Calculations on Cd substituting for Mn in MnNi3 (space group P63/mmc) (1 in 6) with optB88-vdW (remark: doubtful: it includes the strain energy of another functional's geometry) yield an energy of substitution of 1.03 eV.
With HSE06, we obtain for Pb substituting for In in Pd2InS3 (space group P-3m1) (1 in 6) (remark: doubtful: the cells may differ in a second way, such as a distortion that only some of them made, so their differences needn't come from the stated change) an energy of substitution of -0.01 eV.
Calculations on a calcium substitutional on strontium (6-fold site) in Sr₃SiO₅ (space group P4/ncc) (substitution level 1/12) with r2SCAN+D3(BJ) yield an energy of substitution of -0.19 eV.
With LDA, we obtain for a lithium substitutional on magnesium in SrMg₂Rh₂ (space group I4/mmm) (substitution level 1/10) (remark: doubtful: it includes the strain energy of another functional's geometry) an energy of substitution of 1.02 eV.
Calculations on a copper substitutional on cobalt in La₃CoSn (space group Pm-3m) (substitution level 1/8) with BLYP (remark: doubtful: it includes the strain energy of another functional's geometry) yield an energy of substitution of 0.29 eV.
With MACE-MPA-0 (machine-learned potential), we obtain for a carbon substitutional on nitrogen (site 3 of 4) in InGaN₂ (space group Pc) (substitution level 1/16) an energy of substitution of 2.21 eV.
Calculations on a silicon substitutional on gallium (site 6 of 7) in Ga₇P₆As (space group R3m) (substitution level 1/21) with PBEsol (remark: doubtful: it relaxed to a cell whose proportions differ from the given one's by over 8%) yield an energy of substitution of 1.41 eV.
With LDA, we obtain for a phosphorus substitutional on carbon (next to 3 Ge and 1 Si) in Ge₃SiC (space group Cm) (substitution level 1/6) (remark: doubtful: it includes the strain energy of another functional's geometry) an energy of substitution of -1.41 eV.
With r²SCAN, we obtain for an iron substitutional on copper (site 2 of 2) in Y₂Cu₂Te (space group P-6m2) (substitution level 1/12) an energy of substitution of 1.10 eV.
Calculations on a sulfur substitutional on chlorine (site 1 of 2) in Zr₆NiCl₁₅ (space group Im-3m) (substitution level 1/30) with BEEF-vdW yield an energy of substitution of 0.82 eV.
Calculations on Mg substituting for Si in ZrSiO4 (space group I41/amd) (1 in 6) with HSE06 (remark: doubtful: it includes the strain energy of another functional's geometry) yield an energy of substitution of 8.66 eV.
Calculations on Ba substituting for Cs in Cs2Sb2Al2O7 (space group P-3m1) (1 in 6) with PBEsol yield an energy of substitution of -0.36 eV.
Calculations on Zn substituting for Al (site 6 of 7) in GaAl7P3As5 (space group Pm) (1 in 14) with r2SCAN+D3(BJ)-ATM yield an energy of substitution of 1.49 eV.
Calculations on Au substituting for In in MgAgCuIn (space group F-43m) (1 in 8) with PET-MAD-S 1.6 (machine-learned potential) yield an energy of substitution of -0.24 eV.
With MACE-MPA-0+D3(BJ) (machine-learned potential), we obtain for a mercury substitutional on indium (site 1 of 3) in Cu₄In₃AlSe₈ (space group P1) (substitution level 1/6) an energy of substitution of 0.81 eV.
Calculations on As substituting for S (site 1 of 2) in Sc2S3 (space group Fddd) (1 in 24) with PBEsol yield an energy of substitution of 2.94 eV.